Simulation summary

ZrSnO₄ in Cmmm, no. 65 / r2SCAN / mass density: 6.06 g/cm^3 / signed distance to the hull of all other phases (positive above): 41 meV per atom / cohesive energy Ec: 6.15 eV atom⁻¹
NaNO in P2₁/c, no. 14 / HSE06 / calculated minimum vertical gap between the valence and conduction bands: 4.99 eV
NaSr₂SbO in P4/mmm, no. 123 / r2SCAN+rVV10 / mean atomic volume: 24.3 A^3/atom
VMn in Pm-3m / r2SCAN / ΔEf: -0.22 eV atom⁻¹
BiScTe₃ in C2/c, no. 15 / r2SCAN+D4 / mass density: 6.19 g/cm^3 / signed distance to the hull of all other phases (positive above): 38 meV per atom
PdPtBe₄ in Pmn2₁, no. 31 / r2SCAN / ΔEf: -0.53 eV atom⁻¹
Sc₃Se₃S in I4₁32, no. 214 / r2SCAN / mean atomic volume: 22.0 A^3/atom
GaSiAsSe in P6̄m2, no. 187 / PBEsol, with HSE06's band energies / percentage of hole resistivity due to acoustic phonon scattering (rounded to the nearest 5%): 15 % / hole transport lifetime τtr: 57 fs / hole mobility μh along the tetragonal, trigonal or hexagonal c axis: 630 cm²/(V s) / hole mobility μh along the most favorable axis, calculated with full matrix elements: 630 cm²/(V s) / abs(S) at nh = 10¹⁸ cm⁻³ (same model): 350 μV/K / m*_DOS,h (HSE06 bands): 0.47 m0
BONH₂ in P1̄, no. 2, (012) surface / r2SCAN+rVV10 / surface energy σ: 0.21 J/m2
TiWO₅ in P2₁/c, no. 14 / r2SCAN / modulus of rigidity (G): 74 GPa / elastic modulus (E): 185 GPa
SnBrF in P2₁, no. 4 / r2SCAN / ΔEf: -1.62 eV atom⁻¹
Be₂Al₂O₅ in Cm, no. 8 / r2SCAN / ε∞ (r2SCAN): 2.72
MgTiVO₄ in P4₁22, no. 91 / r2SCAN+U / ΔEf: -2.95 eV atom⁻¹
Y₅Si₃B in P6₃/mcm, no. 193 / r2SCAN / mean atomic volume: 22.5 A^3/atom
AuIn5Te8 in P-42m, temperature: 600, bands: hse06, carriers: holes, doping: 19 / AMSET without the carriers' screening of phonons (r2SCAN's bands fitted to HSE06's, with spin-orbit coupling) / p-type carrier mobility at 600 K computed with AMSET: 22 cm²/(V s) / hole drift mobility along the second-best axis at T = 600 K from AMSET: 26 cm²/(V s) / POP share of the total hole scattering rate at 600 K (pure crystal): 89 % / hole POP scattering rate at 600 K (undoped crystal): 106.9 per ps / hole mobility at p = 10¹⁹ cm⁻³ and 600 K (AMSET): 18 cm²/(V s) / p-type conductivity at p = 10¹⁹ cm⁻³ and 600 K (AMSET): 28 S/cm
ZnGaAsS in R3m / HSE06 with spin-orbit coupling where it matters, at 300 K / HSE06 electron DOS mass: 0.14 m0
MgBe₅N₄ in P2/m, no. 10 / HSE06 / mean atomic volume: 7.1 A^3/atom
Cs2In2O3 in Pnc2 / r2SCAN+rVV10 / signed distance to the hull of all other phases (positive above): 26 meV per atom
ErMgHg2 in Fm-3m, (110) surface / LDA / E_vac − EF: 4.16 eV
BaCa₂Bi₃ in Pmmm, no. 47 / rev-vdW-DF2 / mass density: 7.09 g/cm^3 / signed distance to the hull of all other phases (positive above): 64 meV per atom / electronic DOS g(EF): 0.33 per eV per atom
ordered BeGe₀.₄Si₀.₆N₂ in P4̄m2, no. 115, temperature: 300 / r2SCAN / c-axis lattice thermal conductivity at 300 K from the Boltzmann transport equation with r2SCAN: 39.50 W/(m·K)
double perovskite Cs₂NaBiF₆ / r2SCAN / ΔEf: -2.86 eV atom⁻¹
LuScSe₂ in P4/mmm, no. 123 / PBEsol / total magnetic moment per atom: 0.00 μB/atom
Pd₃S₈ in R3̄, no. 148, (213̄1) surface / r2SCAN / surface energy σ: 0.39 J/m2